BaCuZn2 (Cmcm) by vdW-DF-C09 -> DOS near E_F (about ±0.2 eV) 0.508 states/eV per atom
Co3Pd2Ge3 (P3m1, #156) by r2SCAN+rVV10 -> DOS near E_F (about ±0.2 eV) 0.664 states/eV per atom, spin polarization ratio near the Fermi energy -58.70 %, highest spin magnetic moment among all atomic sites 1.795 Bohr magnetons
Y3SnC (Pm-3m, #221) by TM -> DOS near E_F (about ±0.2 eV) 0.437 states/eV per atom
TiCrAlC (P-3m1, #164) by DFT-PBEsol -> DOS near E_F (about ±0.2 eV) 0.469 states/eV per atom
LaYSbBi (R3m, #160), +2% axial strain along [11-20] at fixed cross-section by hybrid DFT (HSE06) -> DOS near E_F (about ±0.2 eV) 0.092 states/eV per atom, E(ε) − E(0) 4.024 meV/atom, uniaxial normal stress (compression negative) 1.917 GPa
HfNbCPb (P-3m1) by DFT (r2SCAN) -> DOS near E_F (about ±0.2 eV) 0.386 states/eV per atom
Cr3Si-type Mo3Pt, (001)-plane biaxial strain: +1% by DFT-PBEsol -> DOS near E_F (about ±0.2 eV) 1.046 states/eV per atom, E(ε) − E(0) 5.102 meV/atom, direction-averaged in-plane stress σ_ip (positive for tension) 5.467 GPa
YGaSiGe (P4/mmm, #123) by DFT (LDA) -> DOS near E_F (about ±0.2 eV) 0.398 states/eV per atom
Cr7Ga3 (C2/m, #12), uniaxial [010] strain of +4.5% by DFT (r2SCAN) (remark: doubtful) -> DOS near E_F (about ±0.2 eV) 0.218 states/eV per atom, spin polarization ratio near the Fermi energy -22.13 %, highest spin magnetic moment among all atomic sites 2.973 Bohr magnetons
Sr2CuPBi (P21/m, #11) by optB86b-vdW -> DOS near E_F (about ±0.2 eV) 0.618 states/eV per atom
CrW3C2N2 (P3m1, #156) by DFT (r2SCAN) -> DOS near E_F (about ±0.2 eV) 0.328 states/eV per atom
LaN2 (Fm-3m, #225) by PBEsol+SOC -> DOS near E_F (about ±0.2 eV) 1.361 states/eV per atom
Ta4VFe (C2/m) by DFT (r2SCAN) (remark: doubtful) -> DOS near E_F (about ±0.2 eV) 0.842 states/eV per atom, spin polarization ratio near the Fermi energy -24.68 %, highest spin magnetic moment among all atomic sites 1.340 Bohr magnetons
Ba2WInO6 (Fm-3m, #225) by rSCAN -> DOS near E_F (about ±0.2 eV) 0.786 states/eV per atom
Ca2LaPt2PdGa3 (Amm2, #38) by WC -> DOS near E_F (about ±0.2 eV) 0.546 states/eV per atom
Mn2Mo2Cr3Ru (Pmmm), at 9 GPa by BEEF-vdW (remark: doubtful) -> DOS near E_F (about ±0.2 eV) 1.033 states/eV per atom, spin polarization ratio near the Fermi energy 34.53 %, highest spin magnetic moment among all atomic sites 2.759 Bohr magnetons
HfZrVSe6 (P3m1) by LAK -> DOS near E_F (about ±0.2 eV) 0.290 states/eV per atom, spin polarization ratio near the Fermi energy -3.88 %, highest spin magnetic moment among all atomic sites 1.970 Bohr magnetons
AsTe2 (R-3m, #166), constrained to the AsSe2 lattice by DFT (LDA) -> DOS near E_F (about ±0.2 eV) 0.476 states/eV per atom
TaPtSe2Te2 (P-3m1, #164) by vdW-DF-C09 -> DOS near E_F (about ±0.2 eV) 0.474 states/eV per atom, G_Hill 31.12 GPa, modulus of elasticity (Hill average) 77.73 GPa, stiffness matrix element C11 137.1 GPa, stiffness matrix element C12 40.67 GPa, stiffness matrix element C13 32.84 GPa
AgCu7 (P-6m2), at 3 GPa by vdW-DF -> DOS near E_F (about ±0.2 eV) 0.289 states/eV per atom
YPt7 (Fm-3m, #225) by r2SCAN+rVV10 (remark: doubtful) -> DOS near E_F (about ±0.2 eV) 0.957 states/eV per atom
Ti5Ta (P-62m, #189), uniaxial [0001] strain of +1.2% by DFT-PBEsol -> DOS near E_F (about ±0.2 eV) 1.490 states/eV per atom, E(ε) − E(0) 1.121 meV/atom, uniaxial normal stress (compression negative) 1.865 GPa
RuPt4NiSi4 (Amm2) by r2SCAN+SOC -> DOS near E_F (about ±0.2 eV) 0.451 states/eV per atom
Au2Ag2Sn3 (Amm2, #38) by DFT (LDA) -> DOS near E_F (about ±0.2 eV) 0.363 states/eV per atom